{"compound": "tetragonal SrTiO3(001) (SrO termination), hydroxylated: 3.3 nm⁻² OH bridging two Sr, 3.3 nm⁻² lattice OH", "system": "etch step *Sr + *OH + HF(g) + HF(g) → *Sr-F + HF(g) + H2O(g) (HF turning OH into H2O, with a second HF as the proton's relay, with its F going to Sr), 1.21 nm² surface cell", "method": "ωB97M-V//r2SCAN+rVV10", "remark": "not checked against measurements; a better way to the gas may need less; other bonds change too; the surface is metastable, as it has a lower form", "ΔE_des for both gaseous products [eV]": 2.80}
{"compound": "α-cristobalite SiO2(101) with 4.9 single silanols per nm²", "system": "etch step (*O)SiF3 + HCl(g) + NH3(g) → *OH + NH3(g) + SiClF3(g) (HCl breaking the last Si-O back bond, with NH3 as the proton's relay; once the site has reacted with 2 HF), 1.63 nm² cell", "method": "HSE06-D3(BJ)//r2SCAN+rVV10 with a ωB97M-V cluster correction", "remark": "not checked against measurements; a better way to the gas may need less", "product desorption energy (total for both gas molecules) [eV]": 1.10}